First-principles data

According to DFT (PBEsol), Nb2WMo in Cmmm has a lattice parameter along the a axis of 3.194 Å, a unit cell dimension b of 4.542 Å, a lattice constant c of 9.024 Å, a volumetric mass density of 11.81 g cm⁻³, an avg. NN distance r_NN of 2.759 Å and a minimum atomic pair distance r_min of 2.754 Å.
According to DFT-LDA, Sn2HfGeO8 in Cmm2 has a lattice parameter along the a axis of 6.578 Å, a unit cell dimension b of 6.610 Å and a lattice constant c of 6.229 Å.
At the DFT (PBE) level, Au3Pt5 in I4/mmm shows a lattice parameter along the a axis of 5.676 Å and a lattice constant c of 8.153 Å.
According to DFT (PBEsol), In2Sc3N5 in R-3m has a lattice parameter along the a axis of 3.216 Å and a lattice constant c of 39.11 Å.
According to rev-vdW-DF2, SnGe3AsS2Cl in Pm has a lattice parameter along the a axis of 4.707 Å, a unit cell dimension b of 3.886 Å, a lattice constant c of 10.31 Å, a volumetric mass density of 4.499 g cm⁻³, an avg. NN distance r_NN of 2.502 Å and a lattice parameter β (conventional cell) of 90.89 °.
At the DFT (PBE) level, AlGa3O6 in R3 shows a lattice parameter along the a axis of 5.002 Å and a lattice constant c of 13.50 Å.
According to PBE+D3(BJ), Al on the Sn site (Al(Sn)) (next to 5 S and 1 Se) in SnSSe in P1 (1/8 substitution) has a lattice parameter along the a axis of 3.739 Å, a unit cell dimension b of 6.496 Å, a lattice constant c of 11.87 Å, a mean distance between the dopant and its 6 nearest neighbours of 2.501 Å and a volumetric strain based on volume per atom of -4.444 %.
At the DFT (PBE) level, ZrCu2Cd in Fm-3m shows a lattice parameter along the a axis of 6.404 Å.
According to DFT (PBEsol), Cd substituting for In (4-fold site) in In2GaAlO6 in Cm (1 in 6) has a lattice parameter along the a axis of 12.17 Å, a unit cell dimension b of 3.129 Å, a lattice constant c of 6.405 Å, a mean distance between the dopant and its 4 nearest neighbours of 2.105 Å and a volumetric strain based on volume per atom of 0.324 %.
At the DFT (PBEsol) level, Nb2AsP in Pc shows a lattice parameter along the a axis of 4.778 Å, a unit cell dimension b of 4.778 Å, a lattice constant c of 6.205 Å, a volumetric mass density of 7.410 g cm⁻³, an avg. NN distance r_NN of 2.545 Å and a lattice parameter β (conventional cell) of 112.6 °.
At the DFT (PBE) level, In on the Zn site (In(Zn)) in ZnMgO2 in R-3m (biaxially strained by +1% in the (0001) plane ({111} in cubic notation), substituted fraction 1/7) shows a lattice parameter along the a axis of 3.072 Å, a lattice constant c of 15.09 Å, a mean distance between the dopant and its 6 nearest neighbours of 2.229 Å and a volumetric strain based on volume per atom of 2.499 %.
At the DFT (PBEsol) level, Al2Fe6C in P4/mmm shows a lattice parameter along the a axis of 3.748 Å and a lattice constant c of 6.886 Å.
According to DFT (PBEsol), Ga substituting for Sn in Mn3Sn in P63/mmc (1 in 6) has a lattice parameter along the a axis of 5.326 Å, a lattice constant c of 4.229 Å, a mean distance between the dopant and its 12 nearest neighbours of 2.626 Å and a volumetric strain based on volume per atom of -1.955 %.
At the DFT (PBE) level, Zn on the Ga site (Zn(Ga)) in GaSb (1/16 substitution) shows a lattice parameter along the a axis of 6.209 Å, a mean distance between the dopant and its 4 nearest neighbours of 2.649 Å and a volumetric strain based on volume per atom of -0.444 %.
At the DFT (PBE) level, Ni3Cs2Se4 in Fmmm shows a lattice parameter along the a axis of 6.255 Å, a unit cell dimension b of 10.67 Å, a lattice constant c of 15.35 Å, a volumetric mass density of 4.913 g cm⁻³, an avg. NN distance r_NN of 2.633 Å and a minimum atomic pair distance r_min of 2.340 Å.
According to DFT (PBEsol), Zn3CdS2Se2 in P3m1 has a lattice parameter along the a axis of 3.942 Å and a lattice constant c of 13.13 Å.